shorted metal-ferroelectric-metal structure of Pca2_1 Hf0.5Zr0.5O2(001) with O-terminated IrO2(100) as top and bottom electrodes, 8 cation planes thick, ordered alloy, rutile IrO2 strained to fit the film, abrupt single-domain model, polarization counted from cubic fluorite, with 1/2 O added and 1/2 H added for each outermost cation at its top interface, polarized away from the top interface
functional: RPBE on r²SCAN+rVV10 geometries
remark: not checked against measurements; the reference film became distorted at an interface; includes any change in the interface's reconstruction
energy change from the stoichiometric interface relative to O2 and H2 at 0 K, uncorrected: -0.13 eV per OH added